With SCAN0, we obtain for CdHg6Te8Zn [Pm, No. 6] (remark: doubtful: it includes the strain energy of another functional's geometry) a mixing energy relative to CdHg3Te4 and ZnHg3Te4 in the Pmn21 structure of 2.079 meV/atom.